crystal & space group & case & functional & workfunction [eV] \\
\hline
rhombohedral YLaPS & R3m & (11-20)-oriented surface, 8.1 Å slab & HSEsol+SOC & 2.82 \\